| Compound | System | Theory | Remark | Size of its energy difference between the two domains [eV] |
|---|---|---|---|---|
| La substituting for Hf paired with an O vacancy at the 180° domain wall on (100) in polar orthorhombic (Pca2₁) HfO2 | wall: tetragonal pattern retained and polar layers in register, charge: +1, defect positions: (0, 0, 0) and (0.25, -0.25, -0.25) in nonpolar parent cell, site: O (CN 3), wall area per complex: 51 Å² | PBEsol on r²SCAN+rVV10 geometries | not checked against measurements; uncorrected for its images' field, which can attract the wall | 0.786 |
| Al in place of Hf at the 180° domain wall on (100) in polar orthorhombic (Pca21) HfO2 | with the tetragonal pattern kept and the polar layers in register, charge -1, defect at (0, 0, 0) of the non-polar parent's cell, one defect per 51 Å² of wall | PBEsol on r²SCAN+rVV10 geometries | not checked against measurements; uncorrected for its images' field, which can attract the wall | 0.008 |
| Si-for-Hf substitution at the (110)-plane 180° ferroelectric domain wall in o-phase (Pca2_1) Hf0.5Zr0.5O2 | with the tetragonal pattern reversed and the polar layers in register, cations ordered in planes that alternate along c, charge 0, defect at (0, 0, 0) of the non-polar parent's cell, one defect per 74 Å² of wall | PBEsol on r²SCAN+rVV10 geometries | not checked against measurements | 0.001 |
| Y in place of Hf at the head-to-tail 90° domain wall on (011) in polar orthorhombic (Pca21) Hf0.5Zr0.5O2 | a twin that exchanges b and c, by the operation (a,c,b), cations ordered in planes that alternate along a, charge -1, defect at (0, 0, 0) of the non-polar parent's cell, one defect per 75 Å² of wall | LDA on r²SCAN+rVV10 geometries | not checked against measurements; the periodic cell distorts the wall's potential step; uncorrected for its images' field, which can attract the wall | 0.001 |
| Al substituting for Hf paired with an O vacancy at the 180° domain wall on (100) in polar orthorhombic (Pca2₁) Hf0.5Zr0.5O2 | tetragonal displacement pattern kept, polar layers unshifted, cations ordered on alternate (001) planes, +1 charge state, defect at (x, y, z) = (0, 0, 0) and (0.25, -0.25, -0.25) of the nonpolar parent cell, 3-fold O site, areal defect density 1/(51 Å²) on the wall | PBEsol on r²SCAN+rVV10 geometries | not checked against measurements; uncorrected for its images' field, which can attract the wall | 0.377 |
| a vacancy of O at the 180° domain wall on (100) in polar orthorhombic (Pca21) Hf0.5Zr0.5O2 | with the tetragonal pattern kept and the polar layers in register, cations ordered in planes that alternate along c, charge 0, defect at (0.25, 0.25, 0.25) of the non-polar parent's cell, 4-fold O site, one defect per 51 Å² of wall | HSE06 on r²SCAN+rVV10 geometries | not checked against measurements | 0.036 |
| Si-on-Hf substitutional defect at a head-to-tail 90° domain wall parallel to (011) in polar o-phase (Pca21) HfO2 | twin operation (a,c,b) swapping the b and c axes, q = 0, defect position (0, 0, 0) in the non-polar parent cell, wall area per defect 74 Å² | LDA on r²SCAN+rVV10 geometries | not checked against measurements | 0.000 |
| interstitial O at the 180° domain wall on (010) in polar orthorhombic (Pca21) HfO2 | tetragonal mode preserved across the wall, polar layers in registry, charge state -2, defect at (0, 0, 0.5) in the nonpolar parent cell, one defect per 53 Å² of wall | PBEsol on r²SCAN+rVV10 geometries | not checked against measurements; the defect partly reverses its neighbours; the defect changes its form as the wall passes; uncorrected for its images' field, which can attract the wall | 0.001 |
| dopant–vacancy pair (Y on the Hf site, O vacancy) at the head-to-tail 90° (011) domain wall in the Pca21 phase of HfO2 | a twin that exchanges b and c, by the operation (a,c,b), charge +1, defect at (0, 0, 0) and (0.25, -0.25, -0.25) of the non-polar parent's cell, 3-fold O site, one defect per 74 Å² of wall | r²SCAN+rVV10 | not checked against measurements; the periodic cell distorts the wall's potential step; uncorrected for its images' field, which can attract the wall | 0.000 |
| Y substituting for Zr paired with an O vacancy at the 180° domain wall on (010) in polar orthorhombic (Pca2₁) ZrO2 | wall: tetragonal pattern retained and polar layers in register, charge: +1, defect positions: (0, 0, 0) and (-0.25, -0.25, 0.25) in nonpolar parent cell, site: O (CN 3), wall area per complex: 54 Å² | HSE06 on r²SCAN+rVV10 geometries | not checked against measurements; uncorrected for its images' field, which can attract the wall | 0.032 |
| V_O at the 180° domain wall parallel to (100) in the polar orthorhombic Pca2₁ phase of ZrO2 | with the tetragonal pattern reversed and the polar layers in register, charge +2, defect at (0.25, 0.75, 0.25) of the non-polar parent's cell, 3-fold O site, one defect per 51 Å² of wall | r²SCAN+rVV10 | not checked against measurements; uncorrected for its images' field, which can attract the wall | 0.004 |
| La substituting for Zr paired with an O vacancy at the 180° domain wall on (010) in polar orthorhombic (Pca2₁) ZrO2 | wall: tetragonal pattern retained and polar layers in register, charge: +1, defect positions: (0, 0, 0) and (-0.25, -0.25, -0.25) in nonpolar parent cell, site: O (CN 3), wall area per complex: 54 Å² | LDA on r²SCAN+rVV10 geometries | not checked against measurements; the defect's form is only metastable; uncorrected for its images' field, which can attract the wall; the defect changes its form as the wall passes | 0.292 |